First-principles data

With SevenNet-0 (machine-learned potential), we obtain for Ti2SiGeO8 [Pmma] a bulk modulus K of 213 GPa. With PBEsol, we obtain for Ta4Sb2AsP [P-3m1] (same cell size and shape as Hf4Sb2AsP) a bulk modulus K of 101 GPa. Calculations on Lu3Pb7 [Cmmm] with r2SCAN yield a bulk modulus K of 56 GPa. With PBEsol, we obtain for InAlO3 [Pm-3m] a bulk modulus K of 195 GPa. With PET-OMAD-S (machine-learned potential), we obtain for NaInSb [P1] a bulk modulus K of 24 GPa. Calculations on MnCo2Zn [Fm-3m] with HSE06 (remark: doubtful) yield a bulk modulus K of 75 GPa. Calculations on Ca2HfBiO6 [C2/m] with SevenNet-0 (machine-learned potential) yield a bulk modulus K of 130 GPa. With PET-OMat-S (machine-learned potential), we obtain for Mg3Cu3Bi4 [P-43m] a bulk modulus K of 43 GPa. With r2SCAN, we obtain for MoRu4Al3 [P4/mmm] a bulk modulus K of 244 GPa. Calculations on Sr2CdZnO2S2 [P3m1] with MACE-MPA-0 (machine-learned potential) yield a bulk modulus K of 57 GPa. Calculations on Nb3Ru4Al [R-3m] (on the lattice of Nb3Ru4In) with PBEsol yield a bulk modulus K of 205 GPa. Calculations on TiFeGa [I4mm] (same cell size and shape as VFeGa) with PBEsol yield a bulk modulus K of 236 GPa. With PET-OMat-S (machine-learned potential), we obtain for LiYbCu2P2 [P-3m1] a bulk modulus K of 76 GPa. Calculations on MnRuGe [P63/mmc] with r2SCAN (remark: doubtful: the cell is unstable against strain in DFT) yield a bulk modulus K of 173 GPa. With PBEsol, we obtain for ScB3N4 [P-43m] a bulk modulus K of 272 GPa. With MACE-MPA-0 (machine-learned potential), we obtain for CuAlSTe [Ama2] a bulk modulus K of 53 GPa. Calculations on PdNi2Cd [P4/mmm] with PBEsol yield a bulk modulus K of 168 GPa. With PBEsol, we obtain for AgCd2GaTe4 [Pm] a bulk modulus K of 43 GPa. Calculations on Ta5Nb [P-3m1] with MACE-MPA-0 (machine-learned potential) yield a bulk modulus K of 193 GPa. Calculations on Mg3AsCl3 [Pm] with r2SCAN yield a bulk modulus K of 19 GPa. Calculations on C4Cl3CoO4Si [R3] with rVV10 yield a bulk modulus K of 11 GPa. With PET-OMat-S (machine-learned potential), we obtain for TaRhNi2 [P4/mmm] a bulk modulus K of 224 GPa. With HSE06, we obtain for Ca3Ag2Sn [P4/mmm] a bulk modulus K of 37 GPa. With EAM (force field), we obtain for L12-ordered CoPt3 a bulk modulus K of 283 GPa.